Computed values

## P in place of Ge or Si at the interface of Ge on Si(111), 1.95×10¹⁴ per cm²
DFT (r2SCAN) results
E(Si site, interior of Si) − E(main interface site): -0.02 eV
energy for Si-site substitution in the sixth atomic plane of Si with respect to the main interfacial site: -0.02 eV
energy for Si-site substitution in the third atomic layer of Si with respect to the main interfacial site: 0.00 eV
dopant energy on the Si lattice site in the second Si atomic layer from the interface, relative to the primary interface site: 0.04 eV
relative energy E_rel on a lattice site in the 1st atomic plane of Si (main interface site taken as zero): 0.14 eV
relative energy E_rel on a lattice site in the 1st atomic plane of Ge (main interface site taken as zero): 0.16 eV

## Cl as an interstitial at the interface of Al0.5Ga0.5As on GaAs(001), 1.56×10¹⁴ per cm²
hybrid DFT (HSE06) results
energy change on moving from the main interface site to an interstitial site in the interior of GaAs: 0.27 eV
interfacial interstitial energy relative to the main interface site: 0.00 eV
energy change on moving from the main interface site to an interstitial site in the interior of Al₀.₅Ga₀.₅As: 0.03 eV

## NiSi(212)/Si(001) contact with S dopant atoms on interfacial Si sites, 1.69×10¹⁴ per cm²
DFT (r2SCAN) results
remark: the contact is strongly strained; a lone dopant may differ; an idealized interface; this method failed its lab check
ΔE (substituting for Si in bulk NiSi, relative to the main interface site): 1.14 eV

## Sc replacing Al or Ga at the interface of AlAs grown on GaAs(001), 1.56×10¹⁴ per cm²
DFT (r2SCAN) results
ΔE (substituting for Ga in bulk GaAs, relative to the main interface site): 0.12 eV
relative energy when substituting for Ga in the 8th GaAs atomic layer (main interface site = 0): 0.12 eV
E(Ga site, 4th atomic layer of GaAs) − E(main interface site): 0.12 eV
dopant energy on the Ga lattice site in the second GaAs atomic layer from the interface, relative to the primary interface site: 0.05 eV
energy difference ΔE for Al-site substitution in the first AlAs atomic layer, measured from the main interface site: 0.00 eV
ΔE (substituting for Al in bulk AlAs, relative to the main interface site): -0.04 eV

## Ti₅Si₃(0001)/Si(111) contact with N dopant atoms on interfacial Si sites, 1.95×10¹⁴ per cm²
DFT (r2SCAN) results
remark: another sort of site lies lower; the contact is strongly strained; a lone dopant may differ; an idealized interface; this method failed its lab check
interfacial interstitial energy relative to the main interface site: -0.88 eV
energy change on moving from the main interface site to an interstitial site in the interior of Ti₅Si₃: -1.21 eV
ΔE (substituting for Si in bulk Ti₅Si₃, relative to the main interface site): 3.82 eV

## IrSi(001)/Si(111) contact with Al dopant atoms on interfacial Si sites, 1.3×10¹⁴ per cm²
DFT (r2SCAN) results
remark: another sort of site lies lower; the contact is strongly strained; an idealized interface; this method failed its lab check
E(Si site, 4th atomic layer of IrSi) − E(main interface site): 0.00 eV
ΔE (substituting for Ir in bulk IrSi, relative to the main interface site): -0.40 eV
ΔE (substituting for Si in bulk IrSi, relative to the main interface site): 0.40 eV

## Sb in place of Si at the interface of SiO2 on Si(110), graded model, 1.59×10¹⁴ per cm²
hybrid DFT (HSE06) results
remark: another sort of site lies lower; a nearly equal site gives another shift; energies inside the oxide are probably several eV too high; an idealized interface; this method failed its lab check
E(Si site, interior of Si) − E(main interface site): 0.09 eV
dopant energy on the Si lattice site in the second Si atomic layer from the interface, relative to the primary interface site: 0.00 eV
relative defect energy of X_O in the interface, referred to the main interface site: -0.07 eV
ΔE (substituting for Si in bulk SiO₂, relative to the main interface site): 5.50 eV

## W dopant on the interfacial Ni site of the NiGe(101)/Ge(111) contact, 1.79×10¹⁴ per cm²
hybrid DFT (HSE06) results
remark: an idealized interface; the same calculation in r2SCAN failed its lab check
dopant energy on the Ni lattice site in the second NiGe atomic layer from the interface, relative to the primary interface site: 0.00 eV
ΔE (substituting for Ni in bulk NiGe, relative to the main interface site): 0.56 eV

## Ge on (001)-oriented Si₀.₂₅Ge₀.₇₅ with B occupying Ge or Si lattice sites at the interface, 1.59×10¹⁴ per cm²
hybrid DFT (HSE06) results
remark: the alloy is an ordered stand-in
ΔE (substituting for Si in bulk Si₀.₂₅Ge₀.₇₅, relative to the main interface site): 0.09 eV
energy difference ΔE for Ge-site substitution in the first Si₀.₂₅Ge₀.₇₅ atomic layer, measured from the main interface site: 0.02 eV
dopant energy on the Ge lattice site in the second Ge atomic layer from the interface, relative to the primary interface site: 0.00 eV
E(Ge site, interior of Ge) − E(main interface site): -0.02 eV

## B-doped TiC(111)/4H-SiC(0001) interface (B on Si site), 3.05×10¹⁴ per cm²
hybrid DFT (HSE06) results
remark: a lone dopant may differ; an idealized interface; the same calculation in r2SCAN failed its lab check on Si and Ge
substitutional site energy on the Si site in the interior of 4H-SiC, relative to the main interface site: 2.12 eV
E_rel (X_Si, layer 3 of 4H-SiC) vs. main interface site: 1.07 eV
substitutional site energy at Si in the 4H-SiC atomic layer nearest the interface, measured from the main interface site: 0.00 eV

## Bi in place of Si at the interface of NiSi(101) on Si(111), 1.95×10¹⁴ per cm²
hybrid DFT (HSE06) results
remark: an idealized interface; the same calculation in r2SCAN failed its lab check
E(Si site, interior of Si) − E(main interface site): 1.12 eV
energy for Si-site substitution in the third atomic layer of Si with respect to the main interfacial site: 0.79 eV
energy difference ΔE for Si-site substitution in the first NiSi atomic layer, measured from the main interface site: 0.00 eV
ΔE (substituting for Si in bulk NiSi, relative to the main interface site): 1.67 eV